transition-state theory on optB88-vdW//r2SCAN+rVV10 (no better than guessing on published processes) predicts that the initial uptake of tricarbonyl(trimethylenemethane)ruthenium after the inhibitor 1-hexyne (100 Pa; a full layer wherever it stays) on bare Ru(0001) versus methylated amorphous SiO2 (SiOCH model) with 2.8 Si-CH3 per nm² and 1.4 OH per nm² (under 10 Pa of precursor) (remark: r2SCAN+rVV10 missed its lab check on sticking probabilities; first steps on ideal surfaces, not a film's selectivity; one patch of a glass that a learned potential made; the slab may have a lower form; this approach missed its lab check on selectivity; uptake on Ru(0001) may be too low; uptake on SiOCH may be too low) has a log10 uptake rate on Ru(0001) minus log10 uptake rate on SiOCH at 150 °C of -84.4.